wurtzite Zn0.67Mg0.33O(0001) film sandwiched between Ta-terminated TaC(111) electrodes under short-circuit conditions, 8 cation planes thick, ordered alloy with zigzag chains of the rarer cation, rock-salt TaC strained to fit the film, single domain by r2SCAN+rVV10 (remark: not checked against measurements; an interface reacted; a band edge is near the Fermi level in r2SCAN+rVV10, so carriers may spill into the film) → out-of-plane polarization in the film's middle as a share of the bulk's 99 %
short-circuited RuO2(100)/Hf0.5Zr0.5O2(001)/RuO2(100) capacitor with a polar Pca2_1 film and O-terminated electrodes, 8 cation planes thick, ordered alloy, rutile RuO2 strained to fit the film, abrupt single-domain model, polarization counted from cubic fluorite, with 1/2 O removed and 1/2 N added for each outermost cation at its top interface, polarized away from the top interface by r2SCAN+rVV10 (remark: not checked against measurements; an electrode reconstructed) → out-of-plane polarization in the film's middle as a share of the bulk's 80 %